Calculated properties

* α-Fe6Ga5: GGA-PBEsol mean spin polarisation of a current that phonons alone scatter 81 %, largest spin polarisation along any direction of a current that phonons alone scatter 88 %, size of the mean spin polarisation of a current that phonons alone scatter 81 %, phonon-limited resistivity at 300 K along the best direction 68.69 μΩ cm
* MnPd7 (Fm-3m, #225): GGA-PBEsol mean spin polarisation of a current that phonons alone scatter 44 %, largest spin polarisation along any direction of a current that phonons alone scatter 44 %, size of the mean spin polarisation of a current that phonons alone scatter 44 %, phonon-limited resistivity at 300 K along the best direction 7.29 μΩ cm